First-principles data

Ga3AlPN3 (space group Pm, no. 6) (-1.6% uniaxial strain parallel to [100]) was studied in PBEsol, where its ΔE vs. the undeformed cell equals 2.876 meV per atom and its uniaxial stress σ (positive in tension) equals -4.383 GPa.
Sc2S3 (space group C2/m, no. 12) (-1.5% uniaxial strain parallel to [010]) was studied in PBEsol, where its ΔE vs. the undeformed cell equals 1.681 meV per atom and its uniaxial stress σ (positive in tension) equals -1.756 GPa.
chalcopyrite CuInSe2 (space group I-42d) (+1.6% biaxial strain in the (110) plane) was studied in r2SCAN, where its ΔE vs. the undeformed cell equals 4.052 meV per atom and its average in-plane normal stress (+ tensile, − compressive) equals 1.640 GPa.
GaAlB2N4 (space group R3m, no. 160) ((0001) in-plane biaxial strain of +0.5%) was studied in LAK, where its ΔE vs. the undeformed cell equals 0.432 meV per atom and its average in-plane normal stress (+ tensile, − compressive) equals 2.760 GPa.
Si7C (space group P-4m2, no. 115) ((110) in-plane biaxial strain of -0.8%) was studied in HSE06, where its ΔE vs. the undeformed cell equals 1.565 meV per atom and its average in-plane normal stress (+ tensile, − compressive) equals -1.798 GPa.
Ba2ScBiO6 (space group R-3, no. 148) ((0001) in-plane biaxial strain of +1%) was studied in PBEsol, where its ΔE vs. the undeformed cell equals 2.393 meV per atom and its average in-plane normal stress (+ tensile, − compressive) equals 2.613 GPa.
Within HSE12s, FeSi (space group Pm-3m) (+2% biaxial strain in the (110) plane) is found to have a ΔE vs. the undeformed cell of 10.65 meV per atom and an average in-plane normal stress (+ tensile, − compressive) of 8.363 GPa.
Sr2IrH5 (space group I4mm, no. 107) (+2.4% uniaxial strain parallel to [001]) was studied in PBEsol, where its ΔE vs. the undeformed cell equals 1.735 meV per atom and its uniaxial stress σ (positive in tension) equals 1.970 GPa.